Calculated properties

MoCrRh6 in P4/mmm
functional: r2SCAN
imaginary part of the interband dielectric function at 0.5 eV: 110
imaginary part of the interband dielectric function at 0.75 eV: 70
imaginary part of the interband dielectric function at 1 eV: 65
imaginary part of the interband dielectric function at 1.25 eV: 60
imaginary part of the interband dielectric function at 1.5 eV: 58
imaginary part of the interband dielectric function at 2 eV: 46

Cr3CoN in Cmcm
functional: r2SCAN
volume per atom: 11.0 Å³ per atom